compound; symmetry; system; theory; remark; surface energy σ [J m⁻²]
CaPtH4; Immm; (100) surface, 9.6 Å film; DFT (LDA); doubtful: it includes the strain energy of another functional's geometry; 0.75